Computed values

monoclinic Zr2CN (#12), -1.6% uniaxial strain along [010]
functional: MACE-MPA-0 (machine-learned potential)
energy relative to the unstrained cell: 4.040 meV/atom
uniaxial stress, positive in tension: -6.333 GPa

orthorhombic FeCo3 (#65), -2.4% biaxial strain in the (001) plane
functional: MACE-MPA-0 (machine-learned potential)
energy relative to the unstrained cell: 13.37 meV/atom
mean in-plane stress, positive in tension: -8.382 GPa

BaAgAs (P63/mmc), -1.5% biaxial strain in the (10-10) plane
functional: MACE-MPA-0 (machine-learned potential)
energy relative to the unstrained cell: 3.528 meV/atom
mean in-plane stress, positive in tension: -1.377 GPa

cubic W4GaS8 (#216), +0.75% biaxial strain in the (001) plane
functional: GFN1-xTB (tight binding)
energy relative to the unstrained cell: -1.799 meV/atom
mean in-plane stress, positive in tension: 0.505 GPa

monoclinic SiGe (#8), -2.4% uniaxial strain along [010]
functional: CHGNet 0.3.0 (machine-learned potential)
energy relative to the unstrained cell: 1.725 meV/atom
uniaxial stress, positive in tension: -1.039 GPa

6H-carborundum (#186), -1.6% biaxial strain in the (0001) plane
functional: Vashishta (force field)
energy relative to the unstrained cell: 8.122 meV/atom
mean in-plane stress, positive in tension: -7.982 GPa

cubic LaAlO3 (Pm-3m), -2% biaxial strain in the (001) plane
functional: PET-MAD-S 1.6 (machine-learned potential)
energy relative to the unstrained cell: 10.93 meV/atom
mean in-plane stress, positive in tension: -8.498 GPa

orthorhombic CdZnGe4O10 (#38), -1.6% biaxial strain in the (001) plane
functional: DFT (LDA)
remark: doubtful: it relaxed to a cell whose proportions differ from the given one's by over 8%
energy relative to the unstrained cell: 3.988 meV/atom
mean in-plane stress, positive in tension: -3.671 GPa

orthorhombic FePtPdNi (#47), +2.4% biaxial strain in the (010) plane, other dimensions held
functional: DFT-PBE
remark: doubtful
energy relative to the unstrained cell: 18.61 meV/atom

tetragonal Sr2HfTiO6 (#87), +0.8% biaxial strain in the (110) plane
functional: PET-MAD-S 1.6 (machine-learned potential)
energy relative to the unstrained cell: 1.889 meV/atom
mean in-plane stress, positive in tension: 2.917 GPa

rock-salt PbSe (Fm-3m), +1.6% biaxial strain in the (110) plane, other dimensions held
functional: DFT (LDA)
energy relative to the unstrained cell: 5.575 meV/atom
mean in-plane stress, positive in tension: 2.032 GPa

tetragonal CuSnO2 (#99), -1.2% biaxial strain in the (001) plane
functional: PBE+D3(BJ)
energy relative to the unstrained cell: 2.647 meV/atom